Q: What does r²SCAN give for CeIr3Si2 (space group P6/mmm)?
A: The cerium 5d occupation number per atom is 2.2, the band center ε_5d − EF of occupied Ce states is -3.22 eV, the cerium 4f occupation number per atom is 1.2, the band center ε_4f − EF of occupied Ce states is -0.47 eV, the iridium 5d occupation number per atom is 8.1 and the band center ε_5d − EF of occupied Ir states is -3.45 eV.

Task: estimate the r²SCAN result for Sc3Cu6Ga5 (space group #71).
Answer: scandium 3d occupation number per atom 1.9, band center ε_3d − EF of occupied Sc states -1.97 eV, copper 3d occupation number per atom 9.7, band center ε_3d − EF of occupied Cu states -3.45 eV, gallium 4s occupation number per atom 1.2 and band center ε_4s − EF of occupied Ga states -6.98 eV

Q: What does r²SCAN give for YPd4In3 (space group #123)?
A: The indium 5p occupation number per atom is 2.1 and the band center ε_5p − EF of occupied In states is -3.34 eV.

Task: estimate the r²SCAN result for LaPtH5 (space group #15).
Answer: hydrogen 1s occupation number per atom 1.1 and band center ε_1s − EF of occupied H states -5.83 eV

Task: estimate the r²SCAN result for Sc2Pd2Ag (space group #127).
Answer: scandium 3d occupation number per atom 1.7, band center ε_3d − EF of occupied Sc states -2.42 eV, palladium 4d occupation number per atom 9.3, band center ε_4d − EF of occupied Pd states -3.67 eV, silver 4d occupation number per atom 9.8 and band center ε_4d − EF of occupied Ag states -4.88 eV

Q: What does r²SCAN give for BaY2GeN4 (space group #63)?
A: The barium 5p occupation number per atom is 5.9, the band center ε_5p − E_VBM of occupied Ba states is -12.03 eV, the yttrium 4d occupation number per atom is 1.5, the band center ε_4d − E_VBM of occupied Y states is -1.94 eV, the germanium 4s occupation number per atom is 1.0 and the band center ε_4s − E_VBM of occupied Ge states is -10.43 eV.

Task: estimate the r2SCAN+rVV10 result for Ge2O3(SO4) (space group #31).
Answer: germanium 4s occupation number per atom 0.5, band center ε_4s − E_VBM of occupied Ge states -8.01 eV, germanium 4p occupation number per atom 1.0, band center ε_4p − E_VBM of occupied Ge states -4.58 eV, sulfur 3p occupation number per atom 1.3 and band center ε_3p − E_VBM of occupied S states -5.84 eV

Task: estimate the r2SCAN+rVV10 result for LiPbP (space group #166).
Answer: lead 6s occupation number per atom 1.8, band center ε_6s − E_VBM of occupied Pb states -8.51 eV, lead 6p occupation number per atom 2.0, phosphorus 3p occupation number per atom 4.1 and band center ε_3p − E_VBM of occupied P states -2.88 eV